Calculated properties

With DD-RSH-CAM, we obtain for the point defect Mn_B in cubic boron nitride (F-43m, No. 216) a distance between Mn and its nearest neighbor N in the -1 charge state of 1.85 Å and an off-centre displacement of the Mn atom at charge -1 of 0.00 Å. With r2SCAN, we obtain for the point defect Mnᵢ in monoclinic ordered Ga₀.₁₂₅Al₀.₈₇₅N (Cm, No. 8) (atomically ordered alloy) (remark: this charge state isn't settled) a distance between Mn and its nearest neighbor N in the +2 charge state of 2.07 Å and a distance between Mn and its nearest neighbor N in the -1 charge state of 1.89 Å.